Computed values

Compound & Space group & Case & Method & Remark & Result & measured \\
\hline
beta-antimony(III,V) oxide & - & (001) face, 9.1 Å film & r²SCAN & - & vacuum work function 6.60 eV & - \\
rhombohedral ordered MgS0.5Se0.5 & R3m, No. 160 & (11-20) face, 4.1 Å film & GGA-PBE & - & conduction band minimum below the vacuum level 3.26 eV & - \\
tetragonal NiAgIn4 & I422, No. 97 & - & MACE-MPA-0 (machine-learned potential) & without LO-TO splitting & highest phonon wavenumber at q = 0 (without LO–TO splitting) 166 cm⁻¹ & - \\
orthorhombic ordered CdS0.8Se0.2 & Imm2, No. 44 & (100) face, 4.2 Å film & GGA-PBE & - & conduction band minimum below the vacuum level 3.63 eV & - \\
PtNiGeSi & Pm & - & GGA-PBE & - & density of states within about 0.4 eV of the Fermi energy 0.300 states/eV per atom & - \\
trigonal Al2GaNP2 & P3m1, No. 156 & (11-20) face, 3.6 Å film & GGA-PBEsol & - & VBM depth below vacuum 5.67 eV & - \\
metallic rhodium & - & - & PET-OMAD-S (machine-learned potential) & - & bulk elastic modulus 275 GPa & bulk modulus = 270.4 GPa (300 K) \\
antifluorite disodium sulfide & - & - & WC & - & computed energy band gap 2.45 eV & - \\
orthorhombic ordered Sr0.5Ca0.5TiO3 & Cmcm, No. 63 & substitutional Fe on the Ti site (Fe(Ti)), 12.5% Fe & GGA-PBEsol & - & computed occupied-unoccupied gap 0.024 eV & - \\
monoclinic Mg3SnPb2S3Se3 & Cm, No. 8 & - & r²SCAN & doubtful: it includes the strain energy of another functional's geometry & formation enthalpy -1.02 eV atom⁻¹ & - \\
orthorhombic Y4O4TeSe & Cmmm, No. 65 & - & GGA-PBE & doubtful & CBM effective mass 2.34 m_0 & - \\
rhombohedral ordered HfNCl0.5Br0.5 & R3m, No. 160 & - & DFT-LDA & - & computed energy band gap 1.83 eV & - \\
orthorhombic ordered Ti2TaMo0.5W0.5Si4 & Amm2, No. 38 & - & DFT-LDA & doubtful: it includes the strain energy of another functional's geometry & formation enthalpy -0.42 eV atom⁻¹ & - \\
orthorhombic MnIrSi & Pnma, No. 62 & - & DFT-LDA & - & formation enthalpy -0.40 eV atom⁻¹ & - \\
monoclinic RuPtGeSi & P21, No. 4 & (001) face, 14.7 Å film & GGA-PBE & - & computed energy band gap 0.00 eV & - \\
tetragonal TaRu2Al & P4/mmm, No. 123 & - & GGA-PBEsol & - & density of states within about 0.2 eV of the Fermi energy 0.230 states/eV per atom; average v_F 4.820 10⁵ m/s & - \\
TiMoCN & P3m1 & - & DFT-LDA & - & density of states within about 0.4 eV of the Fermi energy 0.500 states/eV per atom & - \\
cubic indium zinc sulfide & Fd-3m, No. 227 & neutral In-on-Zn antisite (In(Zn)), 28-atom cell, from the pure elements & GGA-PBEsol & doubtful: it includes the strain energy of another functional's geometry & E_form 1.33 eV & - \\
Zn2Ga3AlO8 & R-3m & neutral Al-on-Zn antisite, 28-atom cell, from the pure elements & GGA-PBEsol & - & E_form -1.13 eV & - \\
Li2SnWO6 & R3 & neutral Li interstitial, 40-atom cell, from the pure elements & r²SCAN & doubtful: it includes the strain energy of another functional's geometry & E_form -0.89 eV & - \\
TaVN & P4/nmm & - & r²SCAN & - & density of states within about 0.2 eV of the Fermi energy 0.402 states/eV per atom & - \\
NbSiC2 & P63mc & neutral Si-on-C antisite (next to 1 Nb and 3 Si), 32-atom cell & r²SCAN & - & density of states within about 0.4 eV of the Fermi energy 0.349 states/eV per atom & - \\
trigonal Hg3SeTe2 & P3m1, No. 156 & (11-20) face, 4.5 Å film & GGA-PBEsol & - & avg. NN distance r_NN 2.671 Å; slab thickness d between the centres of the outermost atoms 2.946 Å; shortest interatomic contact 2.579 Å & - \\
tetragonal Lu2Si3N4O3 & P-421m, No. 113 & - & GGA-PBE & - & computed energy band gap 2.61 eV & - \\